| Compound | Symmetry | System | Theory | Remark | Activation energy of diffusion at a fixed vacancy concentration [eV] |
|---|---|---|---|---|---|
| cubic purple plague | Fm-3m | Y diffusion via vacancies, substituting for Al, as a complex with a vacant Al site | PBEsol on r2SCAN geometries | the same calculation in r2SCAN missed its lab check; may not be converged with the cell's size | 0.40 |
| cubic nickel disilicide | Fm-3m | Ir diffusion via vacancies, substituting for Ni, as a complex with a vacant Ni site | PBEsol on r2SCAN geometries | the same calculation in r2SCAN missed its lab check; an upper bound | 4.34 |
| cubic trinickel silicide | Pm-3m | Be diffusion via vacancies, substituting for Ni, as a complex with a vacant Ni site | optB86b-vdW on r2SCAN geometries | the same calculation in r2SCAN missed its lab check; an upper bound | 0.92 |
| tetragonal TiTaN2 | I41/amd | Cd diffusion via vacancies, atomically ordered alloy, impurity substituting for nitrogen and paired with a vacant nitrogen site | optB86b-vdW on r2SCAN geometries | the same calculation in r2SCAN missed its lab check | 1.85 |
| hexagonal niobium disilicide | P6222 | Bi diffusion via vacancies, substituting for Si, as a complex with a vacant Si site | RPBE on r2SCAN geometries | the same calculation in r2SCAN missed its lab check | 0.38 |
| ZrC | Fm-3m | Y migration by the vacancy mechanism, on Zr's site, paired with a vacancy of Zr | r²SCAN | this method missed its lab check; a lower path may be missing | 4.35 |
| hexagonal molybdenum monocarbide | P-6m2 | In diffusion via vacancies, substituting for C, as a complex with a vacant C site | RPBE on r2SCAN geometries | the same calculation in r2SCAN missed its lab check; an upper bound | 1.95 |
| VN | P-6m2 | Pd migration by the vacancy mechanism, on V's site, paired with a vacancy of V | PBEsol on r2SCAN geometries | the same calculation in r2SCAN missed its lab check; a structure wasn't relaxed in its final electronic state | 2.43 |
| cubic zirconium nitride | Fm-3m | Bi diffusion via vacancies, substituting for Zr, as a complex with a vacant Zr site | PBEsol on r2SCAN geometries | the same calculation in r2SCAN missed its lab check | 4.08 |
| tetragonal molybdenum disilicide | I4/mmm | Os diffusion via vacancies, substituting for Mo, as a complex with a vacant Mo site | optB86b-vdW on r2SCAN geometries | the same calculation in r2SCAN missed its lab check; may not be converged with the cell's size; an upper bound | 5.69 |
| tetragonal Ru2Al3 | I4/mmm | Os diffusion via vacancies, substituting for Al, as a complex with a vacant Al site | RPBE on r2SCAN geometries | the same calculation in r2SCAN missed its lab check; an upper bound | 0.36 |
| tetragonal TiAlN2 | I41/amd | Cd diffusion via vacancies, atomically ordered alloy, impurity substituting for nitrogen and paired with a vacant nitrogen site | optB86b-vdW on r2SCAN geometries | the same calculation in r2SCAN missed its lab check | 2.27 |
| V2N | P-31m | Hf migration by the vacancy mechanism, on V's site, paired with a vacancy of V | RPBE on r2SCAN geometries | the same calculation in r2SCAN missed its lab check | 2.29 |
| ZrB2 | P6/mmm | Ta migration by the vacancy mechanism, on Zr's site, paired with a vacancy of Zr | r²SCAN | this method missed its lab check; may not be converged with the cell's size | 6.57 |
| cubic IrAl | Pm-3m | Zn diffusion via vacancies, substituting for Ir, as a complex with a vacant Ir site | r²SCAN | this method missed its lab check; the ideal crystal is unstable in this method; an upper bound | 4.91 |
| cubic hafnium carbide | Fm-3m | Ru diffusion via vacancies, substituting for C, as a complex with a vacant C site | PBEsol on r2SCAN geometries | the same calculation in r2SCAN missed its lab check | 2.01 |
| hexagonal Ta2AlC | P63/mmc | Nb diffusion via vacancies, substituting for Al, as a complex with a vacant Al site | RPBE on r2SCAN geometries | the same calculation in r2SCAN missed its lab check | 1.28 |
| trigonal ditantalum nitride | P-31m | Cd diffusion via vacancies, substituting for Ta, as a complex with a vacant Ta site | optB86b-vdW on r2SCAN geometries | the same calculation in r2SCAN missed its lab check | 3.41 |
| hexagonal tantalum diboride | P6/mmm | vanadium diffusion via vacancies, substituting for Ta, as a complex with a vacant Ta site | PBEsol on r2SCAN geometries | the same calculation in r2SCAN missed its lab check | 5.95 |
| cubic RuTi | Pm-3m | Os diffusion via vacancies, substituting for Ru, as a complex with a vacant Ru site | PBEsol on r2SCAN geometries | the same calculation in r2SCAN missed its lab check | 5.01 |
| cubic OsAl | Pm-3m | In diffusion via vacancies, substituting for Os, as a complex with a vacant Os site | optB86b-vdW on r2SCAN geometries | the same calculation in r2SCAN missed its lab check; an upper bound | 2.71 |
| hexagonal molybdenum phosphide | P-6m2 | Pt diffusion via vacancies, substituting for Mo, as a complex with a vacant Mo site | r²SCAN | this method missed its lab check; a structure wasn't relaxed in its final electronic state; a saddle isn't fully relaxed; an upper bound | 3.44 |
| orthorhombic titanium monosilicide | Pnma | Y diffusion via vacancies, replacing titanium, paired with a titanium vacancy, with b < c < a | PBEsol on r2SCAN geometries | the same calculation in r2SCAN missed its lab check | 3.27 |
| hexagonal tungsten carbide | P-6m2 | Ca diffusion via vacancies, substituting for W, as a complex with a vacant W site | r²SCAN | this method missed its lab check; may not be converged with the cell's size | 2.87 |